Computed values

1. hcp Ru (10-12)[1-210] symmetrical tilt grain boundary containing W, 1.46 at/nm² of solute: RPBE (remark: the same calculation in r2SCAN missed its lab check) min. E_seg, E(most stable segregation site) − E(most stable site in bulk Ru) -0.17 eV
2. H diffusion along the coincidence interface of Ru(0001) with Ti-terminated TiN(111), 16:13 heterointerface supercell, azimuthal angle 13.9°, misfit strain of 0.3% and 0.3% accommodated in TiN: RPBE (remark: the same calculation in r2SCAN missed its lab check; an idealized interface) energy of the segregated solute minus that at its most stable site in bulk Ru -0.47 eV